Computed values

Within r2SCAN meta-GGA, the orthorhombic O4 Ti2 V1(1 0 0) surface [#43] (4.7 Å thick) (remark: doubtful) is found to have a specific surface energy of 1.6 J m-2.
Within r2SCAN meta-GGA, S substituting for O (site 2 of 2) in Ca3RuO6 [R-3] (1 in 24) is found to have an a of 9.406 Å, a lattice parameter c of 10.97 Å, a ⟨d$_{NN}$⟩ at the dopant site of 2.349 Å and a per-atom volume change ΔV/V$_{0}$ of 2.896 %.
Within r2SCAN meta-GGA, neutral Ir$_{\mathrm{Ni}}$ (site 6 of 7) in orthorhombic Ga1 Ir1 Ni14 [#38] (48-atom supercell, referenced to the pure elements) (remark: doubtful) is found to have a defect formation enthalpy ΔH$_{f}$ of 0.4 eV.
Neutral Vac$_{\mathrm{C}}$ (site 2 of 4) in monoclinic C2 Ge2 Si3 [#8] (42-atom supercell, referenced to the pure elements) was studied in AM05 (remark: doubtful: it includes the strain energy of another functional's geometry), where its defect formation enthalpy ΔH$_{f}$ equals -0.8 eV.